p(2×1)-O/Mo(110) (0.5 ML, threefold hollow), surface Mo atom (bonded to 2 O and 10 Mo, and to C of the adsorbate; 0.9 Å below the adsorbate-free surface's top heavy atom) beside intact adsorbed hexafluoroacetylacetone (enol), coverage 0.89 × 10¹⁴ cm⁻² by r²SCAN on r²SCAN+rVV10 geometries (remark: at best metastable, as a reacted form is lower) -> Bader charge of Mo (ground state) 0.80 e, Bader charge of Mo (with the core hole, counting its charge) 0.33 e